Computed values

Ge(110):H (1 H per top Ge), etch step (*Ge)(*GeH)2GeF + HCl(g) → (*GeH)2GeClF + *GeH (HCl breaking the Ge-Ge back bond), 1.36 nm² cell | rev-vdW-DF2//r²SCAN+rVV10 (remark: r2SCAN+rVV10 missed its lab check on barriers) | energy barrier from the adsorbed reactants to the transition state 1.66 eV | relative TS energy (separated reactants = 0) 1.35 eV | reverse barrier 1.57 eV
periclase (MgO), Sc-B pair (Sc(Mg)–B(Mg)), charge +2, Cs symmetry, local vibrational mode: the 3rd highest of 4, mostly of atoms other than the defect's B | r2SCAN (remark: its lab check passed, but had no case like this) | ¹¹B→¹⁰B isotope shift of the harmonic frequency for the defect's B atom 2.3 cm-1
Ga vacancy holding 2 added H near the Al2O3-on-GaN(0001) interface, 3.4 Å into the GaN from interface 1, the Ga face, (0001), of GaN against Al2O3 | r2SCAN (remark: one site in one model; the defect moves or rebonds away from this site; includes a wider rearrangement of the stack; not checked against measurements) | binding energy of 2 H relative to free atoms (positive = bound), in charge state +4 before and after 7.41 eV | binding energy of 2 H relative to free atoms (positive = bound), in charge state +3 before and after 7.51 eV | binding energy of 2 H relative to free atoms (positive = bound), in charge state +2 before and after 7.96 eV | binding energy of 2 H relative to free atoms (positive = bound), in charge state +1 before and after 9.21 eV | dissociation energy into 2 free H atoms, Fermi level at the VBM of GaN 7.51 eV | binding energy relative to 2 free H atoms (positive if bound), Fermi level at mid-gap of GaN 9.67 eV
first activated complex in the rupture of the Si–N bond of Si(OH)3–NHSiH3 (a cluster mimicking silicon nitride) by OH⁻ in aqueous medium, 2 further explicit waters, etchant at 1 mol/L, associative path; at this point: Si-O forms | B3LYP-D4/C-PCM | length of the Si–N bond to the leaving group 1.722 angstrom | imaginary frequency magnitude 181 cm-1 | Si···O distance for the bond being formed 2.418 angstrom | entering group–reaction centre–leaving group angle 83 °
bare rhodium (111) substrate, band of the symmetric C-H stretch of CH3 bonded to three Rh (one mode per cell) at the reacting site after the step InMe3 → InMe2* + Me*, 1.0 nm² cell | PBEsol (remark: such values missed their lab check in r2SCAN+rVV10; the product may have lower forms) | harmonic frequency 2615 cm-1
Zn/W co-substituted Pca2₁ Hf0.5Zr0.5O2 (Zn on 6.25% of cation sites, W on 6.25% of cation sites), stress-free, one quasi-random Hf14Zr14Zn2W2O64 cell, uniform polarization reversal with oxygen crossing the cation planes, through Pbcm | r²SCAN+rVV10 | VTS per cation 32.47 Å³ | calculated band gap (at the transition state) 2.7 eV
Ge_Ti defect at a depth of 2.8 Å in Si/Ti-terminated C54-TiSi2(131), axes a < b < c, Ge relaxes off the site | rev-vdW-DF2 (remark: metastable, as a structure with a displaced host atom lies lower) | h_Ge above the clean-surface top atomic plane -1.59 angstrom | off-site displacement of Ge 1.38 angstrom | nearest-neighbor Ge–Si distance 2.46 angstrom | nearest-neighbor Ge–Ti distance 2.48 angstrom | net Bader charge of Ge -0.29 e | Δr_max (host atoms) 1.10 angstrom
V_O near the SiO2/GaN interface on the polar faces of GaN, 1.2 Å into the amorphous SiO2 from interface 1, the Ga face, (0001), of GaN against SiO2, total charge 0, reaction: the O vacancy + H2 → 2 H on its cations | RPBE (remark: one path at one site in one model; more than one step, with one saddle converged; not checked against measurements) | energy at the top of the minimum-energy path relative to the unreacted neutral site and isolated H2 1.95 eV
a-In–Ga–Zn–O with cation ratio In:Ga:Zn = 4:1:1, Zn atom (bonded to 5 O; 3.50 Å from the defect) at interstitial H (charge +1; as a hydroxyl; nearest metals In at 2.5 Å, In at 2.6 Å, In at 2.6 Å, In at 2.7 Å and Ga at 2.8 Å) | r2SCAN (remark: not checked against measurements; a learned potential made the glass; without the cell's charged background, about 0.2 eV higher per unit of positive charge; with the core hole its sign may differ) | Zn 1s XPS binding energy shift (initial-state approximation) referenced to the mean of all Zn sites in the defect-free film 0.14 eV | Zn 1s BE shift (initial state only, same atom, defective minus pristine) 0.11 eV
homogeneous gas reaction in which SiF4 and GeH4 swap ligands to yield SiHF3 and GeH3F | transition-state theory with Eckart tunneling on PBE0-D3(BJ)//ωB97X-D3(BJ) (remark: not checked against measurements) | log10(k∞/cm³ molecule⁻¹ s⁻¹) at 100 °C -38.6 | log10(k∞/cm³ molecule⁻¹ s⁻¹) at 200 °C -33.0 | log10(k∞/cm³ molecule⁻¹ s⁻¹) at 300 °C -29.3 | log10(k∞/cm³ molecule⁻¹ s⁻¹) at 400 °C -26.7
gas-phase dissociative ionization e⁻ + CoCp(NMe3) → CoCp⁺ + NMe3 + 2 e⁻ | PBE0-D3(BJ)//ωB97X-D3(BJ) (remark: not checked against measurements) | thermochemical reaction threshold ΔE(0 K) 8.01 eV
monoclinic HfO2, vacancy-S pair (V(Hf)–S(O)), charge -1, spin 1/2, on the O site with 3 Hf at a mean 2.08 Å, about C1 symmetry, nucleus: O with 3 Hf at 2.05 to 2.10 Å, 2.76 Å from the atom with the most spin | r²SCAN on HSE06 geometries (remark: this charge is never the stable one) | nuclear quadrupole coupling constant of ¹⁷O 1.44 MHz | site spin magnetisation (Voronoi-cell integration) 0.014 electrons
a-In–Ga–Zn–O with cation ratio In:Ga:Zn = 2:3:1, O atom (bonded to 2 In and 2 Zn; 3.52 Å from the defect) at interstitial H (charge +1; as a hydroxyl; nearest metals Ga at 2.6 Å, Ga at 2.6 Å, In at 2.7 Å, Zn at 2.8 Å and Ga at 2.8 Å) | LAK on r²SCAN geometries (remark: such values missed their lab check; a learned potential made the glass; includes a lasting rearrangement of the glass) | C_Q(¹⁷O) -1.68 MHz
surface dissociation step CH3CH(CH3)O* + * → CH3CHCH3* + O* on Si/Ti-terminated Ti5Si3(0001) | optB88-vdW//rev-vdW-DF2 (remark: the same calculation in rev-vdW-DF2 missed its lab check; the program warned about an electronic state) | Ea from the adsorbed reactant 0.67 eV
MgCp2 adsorbed on bare monoclinic ZrO2(-111), coverage 0.75 per nm², intact | ωB97M-V//r²SCAN+rVV10 (remark: not checked against measurements; partly dissociated, with a bond stretched by over 18%) | adsorption energy (negative if bound) -2.62 eV
SiH2Cl2(ads) → SiHCl2(ads) + H(ads) on Si-terminated PtSi(011), axes b < a < c, at an Pt precoverage of 17.7 nm⁻², 1.58 nm² cell | RPBE//rev-vdW-DF2 (remark: an adsorbed state may be short-lived) | reverse barrier height, Eb,rev, from products at infinite separation on the surface 1.28 eV